Calculated properties

r²SCAN predicts that a (013)-oriented TaVW surface (space group #74) has an E_surf of 3.3 J m⁻².
PBEsol predicts that Ag16Mg7O32Te (space group #82) has a cell volume per atom of 11 Å³/atom.
r²SCAN predicts that GaSi64 (space group #215) has a formation energy per atom of 0.0 eV/atom.
optB86b-vdW gives Na2PtS2 (space group #36) a net magnetization of 0.0 μ_B/atom.
r²SCAN, against HSE06's band edges gives the point defect O_i in Ag2In2S5Zn (space group #8) an acceptor level above the VBM of 0.72 eV and a deepest defect level measured from the nearest band edge of 0.52 eV.
r²SCAN, harmonic gives Hf3CdC2 (space group P63/mmc) a lowest zone-center optical phonon frequency from r2SCAN (imaginary modes shown as negative) of 29 cm⁻¹, a highest q = 0 phonon frequency from the analytic part of the r2SCAN dynamical matrix of 615 cm⁻¹, a minimum r2SCAN phonon frequency at cell-doubling zone-boundary points (negative if imaginary) of 19 cm⁻¹, a phonon ω_min (r2SCAN, negative if imaginary, else 0) of 0 cm⁻¹, a highest phonon frequency calculated with r2SCAN of 659 cm⁻¹ and a mean phonon wavenumber at the r²SCAN level of 282 cm⁻¹.
r²SCAN predicts that rubidium tetratitanate (Rb2Ti4O9) (space group #12) has an electron polaron level below the CBM of 1.25 eV and an EST (electron) of 0.45 eV.
RPBE predicts that antiperovskite AlNTi3 (compare: structure) has a V0 (RPBE) of 14.35 Å³/atom and a formation energy computed using the RPBE functional of -0.864 eV/atom.
r²SCAN gives ZrNbNi6 (space group P4/mmm) a compression modulus of 201 GPa.
r²SCAN+rVV10 gives CaRh6Sb4 (space group P-6m2) a density of 9.61 g cm⁻³, an E_compound − E_competing phases of -19 meV atom⁻¹, an E_coh of 4.97 eV/atom and an electronic DOS g(EF) of 0.49 per eV per atom.
r²SCAN gives the (001) surface of BaNb4O6 (space group P4/mmm) (slab: large) a r²SCAN adsorption energy of CO of -0.971 eV.
r²SCAN predicts that KCu2AsS3 (space group P-1) has a high-frequency dielectric constant ε∞ (r2SCAN) of 7.29.
r²SCAN+rVV10 predicts that In2STe (space group #187) has a density of 5.26 g cm⁻³, an E_compound − E_competing phases of 54 meV atom⁻¹ and an E_coh of 3.24 eV/atom.
r²SCAN gives the (110) face of gallium monoxide (GaO) (space group #44) an E_surf of 1.1 J m⁻².
r²SCAN gives palladium silicide (Pd2Si) (space group #189) a reflectance at a wavelength of 58.4 nm from time-dependent density functional theory of 13.8 %, a reflectance at a wavelength of 30.4 nm from time-dependent density functional theory of 1.46 %, a 1/α at 58.4 nm (TDDFT) of 7.7 nm and a 1/α at 30.4 nm (TDDFT) of 11.9 nm.
HSE06 with spin-orbit coupling gives SSiTe (space group #12) an offset of the lowest direct bandgap above the fundamental bandgap (HSE06 hybrid functional with spin–orbit interaction) of 0.44 eV and a SOC-induced band gap narrowing (HSE06) of -0.01 eV.